{"compound": "Mn₄O₁₂RaSr₃", "space_group": "P-6m2, hexagonal", "method": "r²SCAN+U shifted to the HSE06 gap", "static refractive index n(0)": 2.30, "high-frequency dielectric constant ε_∞": 5.30, "optical constant n at 589 nm": 2.42, "static electronic birefringence": 0.135, "birefringence value (Δn) at λ = 589 nm": 0.167, "Abbe no.": 13}
{"compound": "AgCd₂GaTe₄", "space_group": "I-42m, tetragonal", "method": "r²SCAN+rVV10", "B_0 [GPa]": 45}
{"compound": "F₁₃Na₅Zr₂", "space_group": "C2/m, monoclinic", "method": "GW (G0W0 from r²SCAN)", "theoretical lowest direct bandgap [eV]": 11.33, "quasiparticle weight at the valence band maximum": 0.80, "quasiparticle weight at the conduction band minimum": 0.85, "theoretical SOC-corrected band gap [eV]": 11.31, "theoretical smallest direct gap including spin–orbit coupling (SOC) [eV]": 11.33}
{"compound": "Ga₁₆Rh₇Zr₆", "space_group": "Fm-3m, cubic", "method": "r²SCAN", "4d-projected local density of states at the Fermi level per eV per zirconium atom": 1.18, "4d-projected local density of states at the Fermi level per eV per rhodium atom": 0.53, "4s-projected local density of states at the Fermi level per eV per gallium atom": 0.072, "4p-projected local density of states at the Fermi level per eV per gallium atom": 0.23}